We ran r2SCAN on the 99Ru Mössbauer spectrum of La2RuIr3Si4 [P-4m2] and found that its Ru isomer shift relative to Ru metal is -0.32 mm/s, its quadrupolar coupling constant at the Ru nucleus is 0.57 mm/s, its electric field gradient V_zz at Ru is 7.33 ×10²¹ V/m² and its asymmetry parameter η of the Ru EFG tensor is 0.00.
When the 99Ru nuclear gamma resonance (NGR) spectrum of Y2Ru3Si [R-3m, rhombohedral] is calculated with r2SCAN, the Ru isomer shift relative to Ru metal is -0.09 mm/s, the quadrupolar coupling constant at the Ru nucleus is -0.70 mm/s, the electric field gradient V_zz at Ru is -9.00 ×10²¹ V/m² and the asymmetry parameter η of the Ru EFG tensor is 0.77.
We ran r2SCAN on the 99Ru nuclear gamma resonance (NGR) spectrum of VCoRuZn [F-43m, cubic] and found that its Ru isomer shift relative to Ru metal is -0.13 mm/s, its quadrupolar coupling constant at the Ru nucleus is 0.01 mm/s, its electric field gradient V_zz at Ru is 0.065 ×10²¹ V/m² and its asymmetry parameter η of the Ru EFG tensor is 0.00.
We ran r2SCAN on the 99Ru nuclear gamma resonance (NGR) spectrum of ScRuIn3 [Pm-3m, cubic] and found that its Ru isomer shift relative to Ru metal is -0.63 mm/s, its quadrupolar coupling constant at the Ru nucleus is 0.05 mm/s, its electric field gradient V_zz at Ru is 0.66 ×10²¹ V/m² and its asymmetry parameter η of the Ru EFG tensor is 0.00.